methylated amorphous SiO₂ with 2.8 Si-CH₃/nm² and 1.4 OH/nm² (model of SiOCH), reaction O-H* + CoCp(CO)2 → O-Co(CO)2* + CpH (CoCp(CO)2 = dicarbonyl(cyclopentadienyl)cobalt) at a full inhibitor layer of bis(dimethylamino)dimethylsilane (bound by SiMe2(NMe2)2 + H* → SiC4H12N* + C2H7N; 0.7 per nm²), 1.45 nm² cell, gas at 10 Pa by transition-state theory on optB88-vdW//r2SCAN+rVV10 (remark: not checked against measurements; one patch of a glass that a learned potential made; the slab may have a lower form; with estimated vibrations) → log10(k/s⁻¹) from the adsorbed state at 250 °C -4.7